Computed values

At the r2SCAN+rVV10 level, a gain peak (mostly the O-H stretch of hydrogen-bonded OH bonded to Si; the lower in wavenumber of 2 such) in the infrared difference spectrum (after less before, reacting groups only, field normal to the surface, 20 cm-1 line width) of the step Hf-O-H* + AlMe3 → Hf-O-AlMe2* + CH4 (earlier: HfCl4 binds at O-H and loses Cl as HCl, then H2O replaces the grafted group's Cl with OH, releasing HCl (three times)) on α-cristobalite SiO2(101) surface with 4.9 single silanol groups per nm² (1.6 nm² supercell) (remark: not checked against measurements; the product may have lower forms) shows a gain in integrated IR intensity per cell, taken as that of one line of matching height of 390 km/mol.
According to PBEsol ΔSCF on r2SCAN+rVV10 geometries, a surface O atom (bonded to Hf, and to Ta of the adsorbate; 0.1 Å below the adsorbate-free surface's top heavy atom) beside the adsorbed product of the step O-H* + TaCl5 → O-TaCl4* + HCl on a-HfO2 (6.7 OH/nm²) (θ = 0.84 nm⁻²) (remark: its lab check passed, but had no case like this; one small patch, and a learned potential made the glass; the product may have lower forms) has an O 1s binding energy (referenced to the vacuum level of the adsorbate-free surface, calibrated to one measured line) of 535.21 eV and a XPS chemical shift of O 1s from the substrate component of 0.70 eV.